Simulation summary

Formula	Space group	Method	Remark	Result
Zn$_3$(BO$_3$)$_2$ (zinc orthoborate)	C2/c	r²SCAN	-	calculated band gap E$_g$ 3.42 eV
V$_2$MnBaK$_2$O$_8$	P$\bar{3}$m1	HSE06	the magnetic order is undecided	net magnetization 0.36 μB/atom